{"compound": "oxygen vacancy containing two hydrogen atoms, low-density amorphous InGaZnO4, 4.75 g/cc", "system": "averaged over sites", "method": "DD-PBE0", "remark": "a learned potential made the glass; not checked against measurements", "(+2/0) thermodynamic transition level below the conduction band edge [eV]": 0.45, "trap depth below EC of the (+2/0) level, after any downhill migration hop in each charge state [eV]": 0.47}